Computed values

We ran PBEsol on a (110)-oriented surface of Ni7Pt3 in Pmm2, #25 (6.3 Å film) and found that its net magnetic moment μ is 0.6 μ_B/atom.

When a (010)-oriented surface of Au4PdSc in C2/m, #12 (12.9 Å film) is calculated with HSE06 (remark: doubtful: it includes the strain energy of another functional's geometry), the specific surface energy is 1.2 J/m^2.

We ran r²SCAN+rVV10 on a tellurium dopant on a copper site in stannite ZnCu2GeSe4 in I-42m, #121 (1 in 10) and found that its substitution energy E_sub is 2.7 eV.

We ran mBJ on graphite (C) in P63/mmc, #194 and found that its computed ε(lowest unoccupied) − ε(highest occupied) is 0.000 eV.

When the (010) surface of Ag2AlF5 in Immm (14.0 Å film) is calculated with r2SCAN, the CBM depth below vacuum is 5.7 eV.

When a (11-20)-oriented surface of IrKS2 in R-3m, #166 (9.3 Å film) is calculated with mBEEF, the CBM depth below vacuum is 3.1 eV.

When SrZn2Sn2 in P21/m is calculated with MS0, the density of states within about 0.2 eV of the Fermi energy is 0.240 states/eV per atom.

We ran HISS on a neutral native selenium interstitial in ordered PtS0.25Se1.25Te0.5 in P1, #1 (24-atom cell) and found that its density of states within about 0.4 eV of the Fermi energy is 0.151 states/eV per atom.

We ran optPBE-vdW on AlB3PSb3 in Pm, #6 and found that its density of states within about 0.4 eV of the Fermi energy is 0.198 states/eV per atom.

We ran HSE12s on AlZn5Cu6 in Cmmm, #65 and found that its density of states within about 0.4 eV of the Fermi energy is 0.190 states/eV per atom.

We ran r²SCAN+D4 on BaAg10Zn2 in P-1 and found that its density of states within about 0.4 eV of the Fermi energy is 0.313 states/eV per atom.

We ran r²SCAN+rVV10 on Nb2PdS2Se4 in C2/m, #12 and found that its density of states within about 0.4 eV of the Fermi energy is 0.172 states/eV per atom.

When a (10-11)-oriented surface of In4AuNi2 in R-3m, #166 (10.7 Å film) is calculated with HSE12s, the E_vac − E_F is 3.9 eV.

When a 2D form of AgScP2Se6 in P-31c, #163 (2 layers) is calculated with r²SCAN+D3(BJ), the VBM depth below vacuum is 5.9 eV.

We ran PET-OMAD-S (machine-learned potential) on an iodine dopant on a tellurium site in Y4As3Te in Pmmm, #47 (1 in 4) and found that its substitution energy E_sub is 0.9 eV.

When a (11-20)-oriented surface of ordered Ba0.5Sr0.5ZnSn in P-3m1, #164 (6.9 Å film) is calculated with optB88-vdW, the density of states within about 0.2 eV of the Fermi energy is 0.574 states/eV per atom.